First-principles data

crystal & space group & system & theory & remark & result \\
\hline
LiPt7 & Fm-3m & r2SCAN structure & PBEsol + Boltzmann transport with a constant relaxation time & the same calculation in r2SCAN missed its lab check on Hall coefficients for a constant mean free path; the mean Hall coefficient's sign depends on the scattering that is assumed & low-field ordinary Hall constant at 295 K (positive if hole-like) -0.239 ×10⁻¹⁰ m³/C \\
antipolar orthorhombic (Pbca) ZrO2 with Y on 12.5% of the cation sites and F on 6.25% of the anion sites & - & stress-free, one quasi-random Zr28Y4O60F4 cell & r2SCAN & not checked against measurements & shortest cell edge in the pseudocubic setting 5.097 Å; second-longest pseudocubic lattice parameter 5.152 Å; longest pseudocubic lattice parameter 5.294 Å \\
tetragonal-phase (P4mm) BaTiO$_3$(001) with SrO-terminated SrIrO$_3$(001) top and bottom contacts shorted together & - & 17 cation planes thick, ending in TiO2, cubic perovskite SrIrO3 strained to fit the film, abrupt single-domain model, at the interface that the polarization points toward & r2SCAN+rVV10 & not checked against measurements & d$_{int}$ (last cation plane of the film to first plane of the electrode) 1.87 Å; buckling of the first electrode layer 0.08 Å; total Bader charge in the interface-side half of the electrode slab 1.15 e/nm²; mean O Bader charge (outermost O sites of the film) -1.31 e; maximum protrusion of film oxygen beyond the film's outermost cations -0.08 Å \\
non-crystalline HfO$_2$ with 6.7 surface OH groups per square nanometer & - & reaction OH* + AcOH → OAc* + H2O (AcOH = acetic acid), 1.19 nm² cell & rev-vdW-DF2//r2SCAN+rVV10 & not checked against measurements; one patch of a glass that a learned potential made & ΔE$_{rxn}$ (separated reactants → adsorbed products) -0.96 eV; reaction energy from the separated reactants to the separated products -0.55 eV; energy of desorption of the volatile product 0.41 eV \\
bare (0001) face of ruthenium & - & reaction Ti(NMe2)4 → C8H23N4Ti* + H* (by C-H scission; Ti(NMe2)4 = tetrakis(dimethylamido)titanium), 1.01 nm² cell & optB88-vdW//r2SCAN+rVV10 & r2SCAN+rVV10 missed its lab check on barriers; crowded by its periodic images & E$_a$ from the adsorbed state 0.45 eV; transition-state energy relative to the separated reactants -2.53 eV \\
isolated neutral He–Nb diatomic system & - & lowest electronic state found, spin-unrestricted & scalar-relativistic r2SCAN & - & number of unpaired electrons (n$_α$ − n$_β$) at r = 0.07 Å 5; number of unpaired electrons (n$_α$ − n$_β$) at r = 0.1 Å 5; number of unpaired electrons (n$_α$ − n$_β$) at r = 0.125 Å 5; number of unpaired electrons (n$_α$ − n$_β$) at r = 0.15 Å 5; number of unpaired electrons (n$_α$ − n$_β$) at r = 0.2 Å 5; number of unpaired electrons (n$_α$ − n$_β$) at r = 0.25 Å 5 \\
gas-phase dissociation ZnCl(NMe2)⁺ → Zn(NMe2)⁺ + Cl & - & - & ωB97M-V//ωB97X-D3(BJ) & not checked against measurements & E$_{diss}$ at 0 K 3.99 eV \\
β-Si3N4 & P63/m & C on Si's site next to a vacancy of N, charge 0, spin 1/2, on the N site with 3 Si at a mean 1.73 Å, about Cs symmetry, nucleus: Si with 4 N at 1.73 to 1.74 Å, 5.17 Å from the atom with the most spin, mean of 2 alike & PBEsol on HSE06 geometries & the isotropic part lacks core polarization & isotropic hyperfine interaction with the ²⁹Si nucleus -8.10 MHz; ²⁹Si anisotropic HFCC A$_{aniso}$ (A∥ = A$_{iso}$ + 2A_aniso) -0.45 MHz \\
oxygen at a Σ3 (112)[1$\bar{1}$0] symmetrical tilt grain boundary in face-centered cubic rhodium & - & interstitial, 2.83 solute atoms per nm² & LAK + Landauer transport & the same calculation in r2SCAN missed its lab check on pure metals' clean boundaries; the solute changed the boundary's structure; the functionals differ widely on the added resistance; may not be converged & solute-induced increase in specific grain boundary resistance 0.055 fΩ m²; AR 0.402 fΩ m²; 1 − T̄ (T̄ = mean electron transmission probability) 48.4 %; specific Landauer conductance (per unit area) 1.203 ×10¹⁵ S/m² \\
α-GeSe & Pnma & Hf on Ge's site & G0W0 from r2SCAN + r2SCAN+rVV10 relaxation energies & spin-orbit coupling matters here, and is left out; less sure for a partly filled d or f shell; not converged with the cell's size; not checked against measurements & (+1/+2) charge transition level above the VBM 0.86 eV \\
MgO (magnesium oxide) & Fm$\bar{3}$m & oxygen divacancy (VO–VO), charge +1, spin 1/2, about D2h symmetry, nucleus: Mg with 5 O at 2.05 to 2.10 Å, 3.09 Å from the atom with the most spin, mean of 4 alike & PBEsol on HSE06 geometries & the isotropic part lacks core polarization & isotropic HFCC of magnesium-25 -8.02 MHz; dipolar hyperfine constant b(²⁵Mg) with A∥ = a + 2b -0.88 MHz \\
non-crystalline SiO$_2$ with 4.1 surface OH groups per square nanometer & - & trimethylaluminium adsorbed on a full inhibitor layer of acetic acid (bound by AcOH + OH* → C2H3O2* + H2O; 3.4 per nm²), 1.45 nm² cell & rev-vdW-DF2//r2SCAN+rVV10 & not checked against measurements; one patch of a glass that a learned potential made; the slab has a lower form & E$_{ads}$ of the molecule (negative = bound) -1.06 eV \\
amorphous InGaZnO$_4$ with a low mass density of 5.53 g cm⁻³ & - & O atom (bonded to 2 In and 1 Ga; 3.69 Å from the defect) at interstitial H (charge -1; as a hydroxyl; nearest metals Zn at 2.4 Å, Zn at 2.6 Å, In at 2.8 Å, Zn at 3.2 Å and In at 3.3 Å) & r2SCAN & such values missed their lab check; a learned potential made the glass; metals trap two of the electrons, and in HSE06 such forms are almost never as stable as charge +1 & oxygen-17 quadrupolar coupling C_Q 5.66 MHz; EFG tensor asymmetry 0.14 \\
borophosphosilicate glass with a 3:2:14 molar ratio of boron to phosphorus to silicon (model composition Si$_{28}$B$_6$P$_4$O$_{75}$) & - & reaction Si-O + NH3 → Si-NH2 + H-O of one molecule with one Si-O bond, at one 1.64 Å bond picked as typical, with the attacked Si bonded to 4 O, and the leaving O to 2 Si at an angle of 128° to the bond & r2SCAN+rVV10 & the glass is a bond-switching model; rough, as the saddle's unstable mode wasn't resolved & ZPE correction to the barrier measured from the separated reactants (free gas and empty glass) 0.02 eV \\
the gas-phase dissociative ionization e⁻ + Ti(SiH3)(OMe)3 → Ti(OMe)3 + SiH3⁺ + 2 e⁻ & - & - & PBE0-D3(BJ)//ωB97X-D3(BJ) & not checked against measurements & thermodynamic threshold (T = 0 K) 10.22 eV \\
N on O's site in amorphous In-Ga-Zn oxide (In:Ga:Zn = 1:2:1) & - & at an O site originally bonded to Ga at 1.85 Å, Ga at 1.86 Å, In at 2.22 Å & HSE06 & a learned potential made the glass; not checked against measurements, and a related check on crystals missed; one site in one model; includes a lasting rearrangement of the glass & energy change on filling the oxygen vacancy from ½N$_2$ (charge 0 before and -1 after, Fermi level at the conduction band edge, negative if favourable) -0.28 eV; energy change on filling the oxygen vacancy from ½N$_2$ (charge +2 before and -1 after, Fermi level at the conduction band edge, negative if favourable) 0.43 eV \\
F on O's site in amorphous In-Ga-Zn oxide (In:Ga:Zn = 1:1:2) & - & at an O site originally bonded to Ga at 1.84 Å, Ga at 1.88 Å, Zn at 1.97 Å & r2SCAN & a learned potential made the glass; not checked against measurements; one site in one model; includes a lasting rearrangement of the glass & energy change on filling the oxygen vacancy from ½F$_2$ (charge 0 before and +1 after, Fermi level at the conduction band edge, negative if favourable) -4.95 eV; energy change on filling the oxygen vacancy from ½F$_2$ (charge +2 before and +1 after, Fermi level at the conduction band edge, negative if favourable) -4.04 eV \\
D0a Pt$_3$Nb & - & r2SCAN structure, axes a < c < b & HSE06 & - & areal ballistic conductance for transport normal to the (111) plane 0.469 ×10¹⁵ S/m² \\
H-passivated Si(111) surface with one H bonded to each top-layer Si & - & band of the symmetric Mo-O stretch of O bonded to Mo (one mode per cell) at the reacting site after the step Si-H* + MoO2Cl2 → Si-MoO2Cl* + HCl, 1.2 nm² cell & PBEsol & the product may have lower forms & vibrational frequency in the harmonic approximation 994 cm⁻¹ \\
Mn at the Σ11 (113)[1$\bar{1}$0] symmetric tilt grain boundary in fcc Cu & - & 1.18 solute atoms per nm² & PBEsol & the same calculation in r2SCAN missed its lab check & E$_{seg}$ at the most stable site (reference: most stable site in bulk Cu, negative = bound) -0.07 eV \\
amorphous oxide with a metal composition of In:Ga:Zn = 4:1:1 & - & In atom (bonded to 5 O at 2.07 to 2.23 Å), defect-free, quenched sample 4 & HSE06 on r2SCAN geometries & such values missed their lab check, which had only other elements; a learned potential made the glass & quadrupole coupling constant C_Q of ¹¹⁵In 363 MHz \\
SiH$_3$Cl on the (110) surface of tungsten & - & - & rev-vdW-DF2 & this method missed its lab check on binding energies; some starts fell apart, so it may be short-lived & Gibbs adsorption energy within the harmonic approximation at 200 °C and 10 Pa -1.54 eV; Gibbs adsorption energy within the harmonic approximation at 300 °C and 10 Pa -1.29 eV; Gibbs adsorption energy within the harmonic approximation at 400 °C and 10 Pa -1.04 eV \\
interstitial F in amorphous In-Ga-Zn-O with an In:Ga:Zn atomic ratio of 5:1:6 & - & at a site where it rests at charge -1 as a fluoride ion, with F bonded to Zn at 2.06 Å, Zn at 2.10 Å, Fermi level at the conduction band minimum, against ½F2 & HSE06 (relaxed in HSE06) & a learned potential made the glass; not checked against measurements; one site in one model & E$_{form}$, charge state -1 -2.82 eV \\
amorphous oxide with a metal composition of In:Ga:Zn = 1:3:2 & - & hydroxyl's H at interstitial H (charge +1) & LAK on r2SCAN geometries & such values missed their lab check, which had only other elements; a learned potential made the glass & average absolute value of C_Q(²H) across the 3 O–H sites whose O has 1 In and 2 Zn bonded neighbors 0.254 MHz \\
reaction SiCl$_3$Br(g) + e⁻ → SiCl$_2$Br⁻(g) + Cl(g) & - & - & r2SCAN-D4//ωB97X-D3(BJ) & not checked against measurements & thermodynamic threshold (T = 0 K) 1.70 eV \\
the reaction Si2H6* + I* → SiH3SiH2* + HI* on Si-terminated TaSi2(10-12) & - & - & RPBE//rev-vdW-DF2 & not checked against measurements; an adsorbate has partly split; the surface itself rearranges & energy of reaction with all species adsorbed separately 0.91 eV \\
gaseous Pt(hfac)2 & - & hfac: hexafluoroacetylacetonato & ωB97M-V//PBE0-D3(BJ) & - & spin multiplicity 2S+1 of the electronic ground state 1 \\
Mn in place of one Mo atom in the top plane of the stepped Mo(321) surface & - & - & rev-vdW-DF2 & this method missed its lab check on pure metals; reference state: its moment differs between functionals, so its structure may too & E$_{segr}$ from a like site at 4.0 Å depth to this site (negative if exothermic) -0.61 eV \\
Ta (bcc) Sigma 13 (510)[001] STGB & - & - & r2SCAN & not checked against measurements & separation energy 4.15 J m⁻² \\
cubic indium oxide & - & Cl$_{i}$ migration, path: the lowest for long-range travel, charge -1 & PBEsol & not checked against measurements & lowest principal value of the elastic dipole difference, saddle point minus orientation-averaged ground state (positive = expansive) -5.5 eV; intermediate principal value of the saddle-point elastic dipole tensor relative to the orientation-averaged ground state (positive = expansive) -3.9 eV; highest principal value of the activation elastic dipole tensor (saddle point minus orientation-averaged ground state, positive for expansion) 2.4 eV \\
gaseous Mo(Me-amd)2 & - & name: bis(N,N'-dimethylacetamidinato)molybdenum & ωB97M-V//ωB97X-D3(BJ) & - & lowest-energy spin multiplicity 5 \\
dissociative electron attachment to gas-phase TeO(OH)$_2$ producing TeO(OH)⁻ and OH & - & - & PBE0-D3(BJ)//ωB97X-D3(BJ) & not checked against measurements & thermodynamic threshold (T = 0 K) 1.47 eV \\